MoSe$_2$, sheet by DFT-LDA → electron affinity 4.0 eV
beta-TeO$_3$, F dopant on an O site (F$_{\mathrm{O}}$), 1 out of 24 by GGA-PBE → lattice constant a 5.088 Å, lattice constant c 13.35 Å, mean distance from the doped site to its 2 nearest neighbours 2.090 Å, change in volume per atom 2.718 %